{"compound": "ordered Zr0.5Ti0.5N", "space_group": "C2/m", "method": "PBE", "shortest distance between two atoms [Å]": 2.128}
{"compound": "SnSi2Ge3", "space_group": "Cm", "system": "Ta substituting for Sn, 1 in 5", "method": "PBEsol", "lattice constant a [Å]": 7.011, "lattice constant b [Å]": 12.16, "lattice constant c [Å]": 3.924, "mean distance from the doped site to its 4 nearest neighbours [Å]": 2.543, "change in volume per atom [%]": -1.480}
{"compound": "beta-PtI2", "space_group": "P21/c", "system": "(110) surface, 10.3 Å film", "method": "optB88-vdW", "electron affinity [eV]": 5.08}
{"compound": "cubic SnRb2Br6", "system": "(1 1 1)-oriented surface, 6.4 Å thick film", "method": "LDA", "electron affinity [eV]": 4.98}
{"compound": "K", "space_group": "Im-3m", "system": "(1 1 0)-oriented surface, 7.4 Å thick film", "method": "vdW-DF2", "surface energy [J/m²]": 0.19, "measured": "K (Im-3m): mean surface energy 0.12 J/m²"}
{"compound": "InAl5As2P4", "space_group": "P1", "method": "HSE06", "theoretical band gap [eV]": 2.15}
{"compound": "PbSiC2", "space_group": "P63mc", "system": "(11-20) surface, 5.1 Å film", "method": "PBE", "mean distance to the nearest neighbour [Å]": 1.844, "distance between the film's outermost nuclei [Å]": 4.163, "shortest distance between two atoms [Å]": 1.450}
{"compound": "Ga3PAsSb", "space_group": "P3m1", "system": "(11-20) surface, 6.2 Å film", "method": "PBEsol", "electron affinity [eV]": 4.62}
{"compound": "Li2AuGe", "space_group": "F-43m", "system": "neutral Au-on-Li antisite (next to 4 Ge and 4 Li), 32-atom cell, from the pure elements", "method": "MACE-MPA-0 (machine-learned potential)", "formation energy [eV]": 0.90}
{"compound": "NiP2O6", "space_group": "P-31m", "system": "neutral O vacancy, 27-atom cell", "method": "PBEsol", "remark": "not the ground state", "largest shift of a host atom [Å]": 0.109}
{"compound": "HfSSe", "system": "two-dimensional crystal", "method": "PBEsol", "electron affinity [eV]": 5.06}
{"compound": "zincblende Si0.5Ge0.5", "method": "HSE06@PBE", "theoretical band gap [eV]": 1.09, "measured": "Si0.5Ge0.5 (alloy, amorphous): optical gap 1.43 eV (film, hydrogenated a-Si,Ge:H, about 50 at.% Ge, magnetron sputtered, Tauc plot)"}